DFT results

Calculations on AlWN₂ [#164] with PET-OMat-S (machine-learned potential) (remark: without LO-TO splitting) yield a highest zone-center phonon frequency of 701 cm⁻¹.